DFT results

Ag3CuS2 [I4_1/a] / HSE12s / calculated band-gap energy 2.05 eV; vs observed: Ag3CuS2 (tetragonal, I41/amd): band gap = 1.05 eV (298 K, direct, approximate value)